Calculated properties

When a (0001) slab of Ca3WN3 (P63/m) (10.0 Å film) is calculated with N12, the vacuum work function is 2.5 eV.
We ran optPBE-vdW on a (010) slab of Mg6Pd5Sn (Immm) (10.0 Å film) and found that its vacuum work function is 3.5 eV.
When a (100) slab of Co5NiAl6 (P2/m) (18.0 Å film) is calculated with r2SCAN+rVV10, the vacuum work function is 5.0 eV.
When a (11-20) slab of CaPdCuZn (R3m) (8.5 Å film) is calculated with v2-sregTM, the vacuum work function is 3.9 eV.
We ran DFT-PBEsol on a (101) slab of CaRhSb2 (P4/nmm) (7.9 Å film) and found that its vacuum work function is 4.3 eV.
We ran optB88-vdW on a (100) slab of TaFe2Pt (I-4m2) (3.7 Å film) and found that its vacuum work function is 4.2 eV.
When the (110) surface of Ti5RhPd4 (P4/mmm) (8.0 Å film) is calculated with DFT-PBEsol, the vacuum work function is 4.3 eV.
We ran DFT (r2SCAN) on a (100) slab of RhCu5 (Cmmm) (3.7 Å film) and found that its vacuum work function is 4.8 eV.
When a (100) slab of CaRhIrSn2 (P4/nmm) (8.8 Å film) is calculated with r2SCAN+rVV10, the vacuum work function is 4.2 eV.
We ran r2SCAN+rVV10 on a (010) slab of VPd5 (Cmmm) (22.8 Å film) and found that its vacuum work function is 4.8 eV.
We ran optB86b-vdW on a (100) slab of TaNbIn (I4mm) (8.7 Å film) and found that its vacuum work function is 4.0 eV.
We ran DFT (LDA) on a (010) slab of CoPTe (P21/c) (8.7 Å film) and found that its vacuum work function is 5.0 eV.
When a (110) slab of Ca3Mg4Sc (P4/mmm) (5.3 Å film) is calculated with DFT-PBEsol, the vacuum work function is 3.1 eV.
When a (0001)-oriented film of Mg2CuAl (about 13 Å thick (on the ordered crystal's own axes), with Ca for the outermost Mg) is calculated with HLE17, the vacuum work function is 2.7 eV.
When the (110) surface of Zr4PdAu (P4/mmm) (7.0 Å film) is calculated with hybrid DFT (HSE06), the vacuum work function is 3.7 eV.
We ran DFT (LDA) on the (010) surface of Au3Ge2 (P-1) (15.8 Å film) and found that its vacuum work function is 4.7 eV.